First-principles data

crystal  symmetry  case  functional  remark  result
AgIr₂S₄  C2/m, #12  -  HSE  -  calculated min. direct gap 1.74 eV; calculated SOC-corrected band gap 1.57 eV; density 8.72 g/cc; energy relative to the most stable decomposition products 41 meV atom⁻¹
C₂H₆B₂F₂ (010) surface  P-1, #2  -  r2SCAN+D4  -  ionization potential (IP) 6.4 eV
LaSn₃SiP₃S₁₂  P1, #1  -  r²SCAN  -  cell volume per atom 24 Å³/atom
ThSnNSeI  P4/nmm  (001) surface  r²SCAN  -  surface energy per unit area 0.0 J m-2
CdSb₂I₂  R-3m, #166  temperature: 900, bands: hse06, carriers: electrons, doping: 19  phonons at Γ and the response to a field (r2SCAN+D4)  -  low-frequency dielectric constant used as input to AMSET 10.3; effective polar optical phonon energy 13 meV
Al₂GeTe  P-4m2, #115  -  r²SCAN  -  formation energy from the elements -0.3 eV per atom
Nd₃Sc₂Al₃O₁₂  Ia-3d, #230  -  r²SCAN  4f moments left out  magnetization M 0.0 Bohr magnetons per atom
LuBiO3  R3c  -  r²SCAN  -  formation energy from the elements -2.5 eV per atom